DFT results

Formula, Space group, Case, Theory, Remark, Result
rutile SnO2, P42/mnm, "N on O's site, net spin 2 μB at charge +1 and 1 μB at charge 0", HISS, one charge is never the lowest (negative U), ΔQ in the one-dimensional configuration coordinate diagram (+1/0) 3.39 amu^½ Å; largest atomic displacement between the +1 and 0 charge states 0.22 Å
HfZrO4, Pc, "F on O's site, on the O site with 1 Hf + 2 Zr neighbours at a mean 2.11 Å, net spin 0 μB at charge +1 and 1 μB at charge 0, in a metastable form at charge +1", r2SCAN, -, ΔQ in the one-dimensional configuration coordinate diagram (+1/0) 1.57 amu^½ Å; largest atomic displacement between the +1 and 0 charge states 0.15 Å
monoclinic HfO₂, -, "defect pair of a vacant Hf site and a substitutional W impurity at the Hf site, N↑ − N↓ equivalent to 1 μB at q = +1 and 0 μB at q = 0, higher-lying local minimum at q = 0", DD-r²SCAN, one charge is never the lowest (negative U), ΔQ in the one-dimensional configuration coordinate diagram (+1/0) 4.37 amu^½ Å; largest atomic displacement between the +1 and 0 charge states 0.36 Å
alpha-Al₂O₃, R3̄c, "substitutional Tc impurity at the Al site, total spin moment of 2 μB in the 0 charge state and 1 μB in the -1 charge state", HSE06, -, ΔQ in the one-dimensional configuration coordinate diagram (0/-1) 1.00 amu^½ Å; largest atomic displacement between the 0 and -1 charge states 0.08 Å
rutile (TiO₂), -, "substitutional Ru impurity at the Ti site, total spin moment of 1 μB in the -1 charge state and 0 μB in the -2 charge state", HSE06, depends on the cell's size, ΔQ in the one-dimensional configuration coordinate diagram (-1/-2) 1.47 amu^½ Å; largest atomic displacement between the -1 and -2 charge states 0.06 Å
alpha-quartz SiO2, P3221, "P on Si's site next to interstitial H, net spin 0 μB at charge 0 and 1 μB at charge -1", HSE06, one charge is never the lowest (negative U), ΔQ in the one-dimensional configuration coordinate diagram (0/-1) 5.60 amu^½ Å; largest atomic displacement between the 0 and -1 charge states 0.64 Å
gallium vacancy near the interface of SiO₂ with the (11̄00) surface of GaN, -, "3.4 Å into the GaN from interface 2, site bonded to 4 N", HSE06, one site in one model; the defect moves or rebonds away from this site; this method missed its lab check; includes rebonding, ΔQ = (Σ m_i ΔR_i²)^½ between charge states +2 and 0 14.4 amu^½ Å
diamond cubic Si, Fd-3m, "S on Si's site next to Zn on Si's site, net spin 1 μB at charge +1 and 0 μB at charge 0", HISS, -, ΔQ in the one-dimensional configuration coordinate diagram (+1/0) 1.43 amu^½ Å; largest atomic displacement between the +1 and 0 charge states 0.09 Å
gallium vacancy near the interface of Al₂O₃ with the (110) surface of In₀.₅Ga₀.₅As, -, "interface 1 (Al₂O₃ on the upper (110) face of In₀.₅Ga₀.₅As), 1.0 Å into In₀.₅Ga₀.₅As, bonded to 3 As + 1 O", HSE06, one site in one model; one charge is only metastable; the defect moves or rebonds away from this site; includes a wider rearrangement of the stack; not converged with the cell's size; this method missed its lab check; includes rebonding, ΔQ = (Σ m_i ΔR_i²)^½ between charge states +3 and +2 9.2 amu^½ Å
ZnO, -, "defect pair of a H interstitial and a substitutional F impurity at the O site, total spin moment of 1 μB in the +1 charge state and 0 μB in the 0 charge state", r2SCAN, one charge is never the lowest (negative U); the pair isn't bound at some charges, ΔQ in the one-dimensional configuration coordinate diagram (+1/0) 3.93 amu^½ Å; largest atomic displacement between the +1 and 0 charge states 0.69 Å
MgO, Fm-3m, "vacancy of Mg, net spin 1 μB at charge -1 and 0 μB at charge -2", HSE06, -, ΔQ in the one-dimensional configuration coordinate diagram (-1/-2) 1.47 amu^½ Å; largest atomic displacement between the -1 and -2 charge states 0.14 Å